Ca3Sn5 (Cmcm), (001) surface; r2SCAN; surface energy: 0.6 J/m2
cubic W3Ni2N(111) surface (P4_132), ISPIN = 1; r2SCAN; surface energy: 3.1 J/m2
Ba2GeAs2 (P21/c), (001) surface; r2SCAN; surface energy: 0.5 J/m2
hexagonal La3ZnCrS7(10-10) surface (P6_3); r2SCAN; surface energy: 0.8 J/m2